Simulation summary

r2SCAN predicts that the α-Ta5Si3 (101) surface (top layer Si, then Ta and, on the other side, top layer Ta, then Si) has an average surface formation energy of 2.78 J/m² and an average of the principal surface stresses (mean of both faces, tension positive) of 2.7 N/m.
HSE06 gives antisite P on the O sublattice (P_O) in YZnPO (R-3m) an acceptor level (0/-1) above E_v of 0.02 eV and an acceptor level (0/-1) below E_c of 2.02 eV.